Simulation summary

monoclinic Mo₄W₃Ta₄ (110) (C2/m, No. 12), film 4.4 angstroms in thickness / r²SCAN+SOC / work function: 4.48 eV
monoclinic In₄AlGa₅As₈Bi₂ (C2, No. 5) / PET-OMat-S (machine-learned potential) / V/N: 28.0 Å³/atom
scheelite NbCeO₄ / PBEsol / net spin moment: 0.17 μB per atom
TaHf₅C₆, (010) thin film, approximately 15 Å thick, {110} in cubic notation / r2SCAN / work function: 3.29 eV
tetragonal Al₄ZnNi₂Ti (I4/mmm, No. 139), Sc_Ti, 1/4 substitution / PBEsol (remark: doubtful: it relaxed to a cell whose proportions differ from the given one's by over 8%) / energy of substitution: 0.10 eV
trigonal Cu₂UAs₂ (112̄0) (P3̄m1, No. 164), film 4.0 angstroms in thickness / PBEsol / surface energy σ: 1.12 J/m²
tetragonal Al₂Zn₂Ca (I4/mmm, No. 139), V_Ca×, 25-atom cell, μi = μi(pure element) / optB88-vdW (remark: doubtful: it includes the strain energy of another functional's geometry) / E_form: 3.48 eV
Sr2PtH4 (I4/mmm), neutral H vacancy (12-fold site), 35-atom cell, from the pure elements / PET-OMat-S (machine-learned potential) / E_form: 0.02 eV
monoclinic Zn₅Hg₃S₄Se₄ (Pm, No. 6), Hg_Zn× (site 4 of 5), 32-atom cell, μi = μi(pure element) / r2SCAN / E_form: 1.42 eV
BaPdAgSb2 (P4/nmm), neutral Ba vacancy, 30-atom cell / HSE06 / electronic density of states near the Fermi level (within about 0.4 eV): 0.364 states/eV per atom
RhNiCuGa, (110) film, about 8 Å thick, with Ag for the outermost Cu / r2SCAN / work function: 4.75 eV
tetragonal Ag₂MgGeSe₄ (I4̄, No. 82) / PBEsol / harmonic mean of the directional hole effective masses: 0.185 m_0 / Voigt–Reuss–Hill shear modulus: 14.52 GPa / E_Hill: 40.01 GPa / C11: 66.68 GPa / C12: 48.86 GPa
rhombohedral Fe₃Ti₂Sb₂ (112̄0) (R3m, No. 160), film 8.3 angstroms in thickness / r2SCAN / mean nearest-neighbor separation: 2.443 angstrom / film thickness (nucleus to nucleus): 6.720 angstrom / minimum nearest-neighbour distance: 2.256 angstrom
monoclinic Ga₅InP₅As (Cm, No. 8), Asᵢ×, 36 atoms/cell / PBEsol / calculated energy separation between the highest filled and lowest empty states: 0.000 eV / calculated width of the largest electronic gap close to EF: 0.269 eV
monoclinic CdTlNaTe₂ (C2/m, No. 12), Bi_Cd, 1/6 substitution / HSE06 (remark: doubtful: it includes the strain energy of another functional's geometry) / energy of substitution: 1.87 eV
rhombohedral BiSnInAu₃ (R3, No. 146) / r2SCAN / electronic density of states near the Fermi level (within about 0.4 eV): 0.398 states/eV per atom